Crystal, Case, Method, Remark, Atoms-in-molecules (AIM) charge on the Zr undergoing attack [e], Atoms-in-molecules (AIM) net charge of the leaving oxygen [e], QTAIM charge of the molecule's O atom [e], Transferred-H Bader charge [e]
non-crystalline ZrO2, "reaction Zr-O + H2O → Zr-OH + H-O of one molecule with one Zr-O bond, in the reaction product formed at one typical 2.05 Å bond, where the attacked Zr had 7 O ligands and the departing O bound 3 Zr at 98° and 140° to that bond", r2SCAN+rVV10, a learned potential made the glass; other bonds change too; the attacked bond doesn't fully break, 2.66, -1.36, -1.33, 0.63